DFT results

Q: What does r2SCAN shifted to the HSE06 gap give for Mg(NO3)2 [Pa-3]?
A: The RI (long-wavelength limit) is 1.60, the electronic part of the relative permittivity (εel) is 2.57, the refractive index at 589 nm is 1.63, the Abbe coefficient is 39, the direct absorption onset at α = 1 μm⁻¹ is 5.95 eV and the theoretical optical absorption onset relative to Eg is 0.00 eV.

Q: What does r²SCAN give for CaBa3Ge2O8 [#164]?
A: The shear modulus is 46.8 GPa, the Young's modulus is 118 GPa, the Poisson coefficient is 0.26, the theoretical density is 5.34 g/cc, the bulk modulus −V(∂P/∂V) is 82.8 GPa and the elastic anisotropy (universal index) is 0.43.

Q: What does r2SCAN+rVV10 shifted to the HSE06 gap give for NH4(C2HO4)(C2H2O4)·2H2O [P-1]?
A: The 589 nm refractive index along an indicatrix axis inclined at 29° to a is 1.48, the n at 589 nm along the indicatrix axis 18° from the crystallographic c axis is 1.59 and the refractive index for 589 nm light polarised at an angle of 40° to the b-axis is 1.67.

Q: What does r²SCAN give for Sn4Mg7Ca3 [#12]?
A: The interband ε2 averaged over 800–2500 nm is 25.

Q: What does r²SCAN give for AcHoO3 [#62]?
A: The mean atomic volume is 15.8 A^3/atom.

Task: estimate the r2SCAN+U result for VSnSrF6 [#163].
Answer: shear modulus 17.0 GPa, Young's modulus 45.8 GPa, Poisson coefficient 0.34, theoretical density 4.29 g/cc, bulk modulus −V(∂P/∂V) 30.4 GPa and elastic anisotropy (universal index) 4.9

Task: estimate the r2SCAN+U result for Sc2MnTeO8 [#65].
Answer: magnetization M 0.00 μB per atom

Q: What does r2SCAN+rVV10 give for CmSCl [#14]?
A: The electron band mass is 6.80 m_0.

Q: What does r²SCAN give for Ga3In2Mg4 [#12]?
A: The worst-axis ρ0λ is 10.9 ×10⁻¹⁶ Ω m².

Task: estimate the r²SCAN result for V2MoCr3 [Cmmm].
Answer: orbital-resolved DOS at EF for V 3d (eV⁻¹ per V atom) 0.83, orbital-resolved DOS at EF for Mo 4d (eV⁻¹ per Mo atom) 0.35 and orbital-resolved DOS at EF for Cr 3d (eV⁻¹ per Cr atom) 0.52

Q: What does r2SCAN+U give for Magnéli phase Ti6O11 [P-1]?
A: The rate of change of the band gap with pressure is -10.3 meV/GPa, the theoretical band gap volume deformation potential is 2.03 eV, the volume dependence of the magnetic moment, ∂ln m/∂ln V is 0.45 and the bulk modulus −V(∂P/∂V) is 197 GPa.

Task: estimate the r2SCAN+rVV10 result for TiHfS4 [#10].
Answer: bulk modulus K 40 GPa